cubic SrO(100) deposited on vacancy-ordered double perovskite Cs<sub>2</sub>ZrCl<sub>6</sub>(100)
functional: r²SCAN+rVV10 with HSE06 band edges
valence offset (film less substrate): 2.11 eV
conduction offset (film less substrate): 1.97 eV

film of rhombohedral BaTiO<sub>3</sub>(11-20) on orthorhombic Sb<sub>2</sub>Se<sub>3</sub>(100)
functional: r²SCAN+rVV10
work of separation: 0.55 J/m²
shortest distance across: 2.99 Å
interface dipole: -0.06 eV